First-principles data

Crystal	Space group	System	Method	Remark	Result
PbCdBr2I2	C2/m, no. 12	freestanding sheet, 1 layer	HSE06+BSE	-	binding energy of the first direct exciton 1.327 eV; energy of the lowest optically active exciton 2.952 eV
TiTaIr2(110)	P4/mmm, no. 123	4.1 Å film	PBEsol	-	WF 4.45 eV
Fe2Pt4Ni5	C2/m, no. 12	neutral Pt vacancy (V_Pt) (next to 1 Fe, 7 Ni and 4 Pt), 33-atom cell, from the pure elements	PET-OMat-S (machine-learned potential)	-	formation energy 1.59 eV
TaNb4VC3	P3m1, no. 156	substitutional O impurity at the C site (O_C) (next to 3 Nb and 3 V), 1 in 12	BEEF-vdW	-	DOS near EF (about ±0.4 eV) 0.482 states/eV per atom
Bi3S4	R-3m, no. 166	substitutional Se impurity at the S site (Se_S) (3-fold site), 1 in 16	v2-sregTM	-	DOS near EF (about ±0.4 eV) 0.327 states/eV per atom
Cs2LiSb(010)	Cmcm, no. 63	17.5 Å film	PBEsol	-	surface energy σ 0.40 J/m2
K2ScInO4	P2/m, no. 10	substitutional P impurity at the O site (P_O) (next to 2 In and 1 Sc), 1 in 16	rMS-RPBEl	-	total spin moment per cell 0.998 μB; maximum spin magnetic moment on a single atom 0.320 μB
antiperovskite Co3SnC	-	substitutional Si impurity at the C site (Si_C), 1 in 7	SevenNet-0 (machine-learned potential)	-	ΔE_sub -0.22 eV
AgCdHgBSe4	I-4, no. 82	-	PBEsol	-	bulk modulus B 64 GPa
NiCu5	Amm2, no. 38	neutral Cu vacancy (V_Cu) (site 3 of 5), 36-atom cell	HISS	-	DOS near EF (about ±0.4 eV) 0.250 states/eV per atom
SrIn2Bi(001)	Pmmn, no. 59	15.2 Å film	HSE06	-	DOS near EF (about ±0.2 eV) 0.338 states/eV per atom
CaPt2Ga2(100)	P4/nmm, no. 129	4.1 Å film	HISS+SOC	doubtful	DOS near EF (about ±0.2 eV) 0.251 states/eV per atom